Calculations on AlCr$_{6}$Ge [Pm$\bar{3}$] (at the lattice parameters of Mo$_{6}$AlGe) with r2SCAN meta-GGA (remark: without LO-TO splitting) yield a top optical phonon of 340 cm-1. With MACE-MPA-0+D3(BJ) (machine-learned potential), we obtain for AlNbO$_{4}$ [P2/c] a shear modulus (Hill average) of 80.40 GPa, a Young's modulus (Hill average) of 211.4 GPa, a Poisson's ratio (Hill average) of 0.315, a longitudinal speed of sound in a polycrystal of 7.748 km/s, a transverse speed of sound in a polycrystal of 4.029 km/s and an elastic Debye temperature of 617.4 K. Calculations on Nb$_{3}$NiPd$_{2}$Ti$_{6}$ [Cmmm] with GGA-PBEsol (remark: without LO-TO splitting) yield a top optical phonon of 272 cm-1. With rev-vdW-DF2, we obtain for Ga$_{2}$N$_{2}$V$_{5}$Zr [Amm2] (remark: doubtful: it includes the strain energy of another functional's geometry) an energy of formation of -0.8 eV/atom. With PET-OMat-S (machine-learned potential), we obtain for Be$_{2}$BiGe$_{2}$P$_{3}$ [C2] a volume of 20 Å³/atom. Calculations on CrO$_{2}$Sn [P6$_{3}$/mmc] (-0.75% biaxial strain parallel to (11$\bar{2}$0)) with GGA-PBEsol yield a volume of 13 Å³/atom. Calculations on Sr4PbTeSe4 [I4/m] with SevenNet-l3i5 (machine-learned potential) yield a shear modulus (Hill average) of 18.79 GPa, a Young's modulus (Hill average) of 48.16 GPa, an elastic constant C11 of 71.85 GPa, an elastic constant C12 of 22.36 GPa, an elastic constant C13 of 15.29 GPa and an elastic constant C33 of 81.56 GPa. Calculations on Ba$_{6}$CaSr$_{2}$Zn$_{3}$ [Cmm2] with PET-OMAD-S (machine-learned potential) yield a shear modulus (Hill average) of 10.21 GPa, a Young's modulus (Hill average) of 24.28 GPa, a highest zone-centre vibration of the computed cell of 128.7 cm⁻¹, an energy of mixing from Ba2SrZn and Ba2CaZn in the P4mm structure of 1.720 meV/atom, a Poisson's ratio (Hill average) of 0.189 and a longitudinal speed of sound in a polycrystal of 2.543 km/s. With PET-OMAD-S (machine-learned potential), we obtain for Al$_{2}$S$_{2}$Se [I4$_{1}$md] a shear modulus (Hill average) of 21.03 GPa, a Young's modulus (Hill average) of 50.68 GPa, an elastic constant C11 of 69.19 GPa, an elastic constant C12 of 9.74 GPa, an elastic constant C13 of 13.27 GPa and an elastic constant C33 of 49.07 GPa. Calculations on Al$_{3}$NP$_{2}$ [P$\bar{4}$m2] (-1.5% uniaxial strain parallel to [001]) with PET-MAD-S 1.6 (machine-learned potential) yield a volume of 16 Å³/atom. Calculations on ScRhPt2 [P4/mmm] (-2% uniaxial strain along [100]) with optB88-vdW yield a density of states within about 0.2 eV of the Fermi level of 0.890 states/eV per atom, a mean Fermi velocity of 4.069 10⁵ m/s, an energy relative to the unstrained cell of 3.849 meV/atom and a uniaxial stress, positive in tension of -3.844 GPa. With HISS, we obtain for FeGaInMn [Pmmm] (remark: doubtful) a volume of 17 Å³/atom.